With r²SCAN, we obtain for YScAg2Sn2 in #156 an E_f of -0.58 eV/atom.
With r2SCAN+rVV10, we obtain for Ca3PdSn3Bi2 in #189 a magnitude of the Bi quadrupole coupling constant of 700 MHz and a highest ν_NQR(Bi) of 117 MHz.
With r²SCAN, we obtain for Ni4Cu3Ga2 in #164 a Ga-site V_zz of 2.13 ×10²¹ V/m², a Ga-site field-gradient asymmetry parameter of 0.00, a magnitude of the Ga quadrupole coupling constant of 8.79 MHz and a highest ν_NQR(Ga) of 4.39 MHz.
Calculations on Mg3Ag2Ga9 in #71 with r²SCAN (remark: metallic, and in good metals electrons carry most of the heat) yield a bulk/shear modulus ratio of 4.43, a longitudinal elastic wave velocity (v_l) of 3.80 km s⁻¹, a shear-wave speed c_s of 1.58 km s⁻¹, a mean sound speed of 1.79 km s⁻¹, a Debye characteristic temperature of 203 K and a κ_ph,min of 0.56 W/m·K.
With r2SCAN+rVV10, we obtain for K3Sm2DyS6 in #12 a hole effective mass along [010] of 0.66 m_0, an a-axis hole effective mass of 0.66 m_0 and an effective mass of holes along c* of 3.5 m_0.
Calculations on MgNb2Rh3 in #123 with r²SCAN yield a R(450 nm) of 53 %, a R(550 nm) of 61 %, a R(633 nm) of 63 % and a R(650 nm) of 62 %.
Calculations on Ca2PoI2 in #164 with r2SCAN+rVV10 yield an average electron effective mass of 0.54 m_0.
With r2SCAN+U, we obtain for Tl2MoCl2F4 in C2/m a 6s orbital population per Tl atom (occupied states) of 1.9, a band center ε_6s − E_VBM of occupied Tl states of -3.03 eV, a 6p orbital population per Tl atom (occupied states) of 0.5, a band center ε_6p − E_VBM of occupied Tl states of -3.36 eV, a 4d orbital population per Mo atom (occupied states) of 3.6 and a band center ε_4d − E_VBM of occupied Mo states of -3.74 eV.